DFT results

Compound; Theory; Remark; Lowest hopping diffusion barrier [eV]
single W atom adsorbed on the Cu(100) surface at 1/4 ML O coverage; PBEsol; "not checked against measurements; the adatom is metastable, as it's lower once it enters or rearranges the surface; it may sink or react before it hops; the added element's arrangement is assumed"; 0.418
a single Ru adatom on two layers of pseudomorphic Cu on Mo(110); r2SCAN+rVV10; "not checked against measurements; the search for paths was incomplete; a lower route may have been missed; the adatom is metastable, as it's lower once it enters or rearranges the surface; it may sink or react before it hops; the adatom is partly embedded, or the surface buckles under it; probably depends on the cell's size; functionals disagree on its spin; the added element's arrangement is assumed"; 0.405